Computed values

Crystal & Symmetry & Case & Theory & Remark & Result \\
\hline
PdRb$_2$F$_2$I$_2$ & Pmm2, orthorhombic & - & evGW@r2SCAN & - & calculated smallest direct gap 4.061 eV \\
GaInSeS & Pm, monoclinic & - & PET-OMAD-S (machine-learned potential) & - & volume 28.2 Å³/atom \\
Zn$_3$CaSeTe$_3$ & R3m, rhombohedral & - & DFT (PBEsol) & without LO-TO splitting & highest zone-center phonon frequency 231 cm-1 \\
SnCdPAs & R3m, rhombohedral & - & r2SCAN+D3(BJ)-ATM & - & formation energy -0.13 eV/atom \\
Pd$_3$Ta$_2$ & Fmmm, orthorhombic & - & vdW-DF2 & - & density of states within about 0.4 eV of the Fermi level 0.772 states/eV per atom \\
MgCu2SiS3Se & Cm & - & DFT (r2SCAN) & without LO-TO splitting & highest zone-center phonon frequency 493 cm-1 \\
hafnium monoboride (HfB) & Cmcm, orthorhombic & - & DFT (PBEsol) & - & density of states within about 0.2 eV of the Fermi level 0.565 states/eV per atom; mean Fermi velocity 4.026 10⁵ m/s; shear modulus (Hill average) 167.4 GPa; Young's modulus (Hill average) 395.1 GPa; Poisson's ratio (Hill average) 0.180; longitudinal speed of sound in a polycrystal 5.877 km/s \\
Ru$_3$Cr & Pm$\bar{3}$m, cubic & - & PBEsol+DMFT & - & largest lasting moment of a d shell in the paramagnet 0.550 μB; largest instantaneous moment of a d shell 2.160 μB; mass enhancement of the quasiparticles 1.332 \\
CaSrO$_4$ & C2, monoclinic & - & DFT (r2SCAN) & - & lowest optical phonon at the zone centre (negative if imaginary) 132.0 cm⁻¹; mean electronic relative permittivity 3.137; long-wavelength refractive index (mean over directions) 1.771 \\
ZnMgO$_2$ & Pmmn, orthorhombic & +1.5% biaxial strain parallel to (100) & DFT (PBEsol) & - & energy relative to the unstrained cell 3.918 meV/atom; mean in-plane stress, positive in tension 4.974 GPa \\
Pt$_2$Zr$_3$Hf & P4mm, tetragonal & - & DFT (r2SCAN) & - & density of states within about 0.2 eV of the Fermi level 0.515 states/eV per atom \\
β-cristobalite-type GeO2 & I-42d & +3% biaxial strain in the (001) plane, other dimensions held & DFT (PBEsol) & - & energy relative to the unstrained cell 4.003 meV/atom; mean in-plane stress, positive in tension 1.549 GPa \\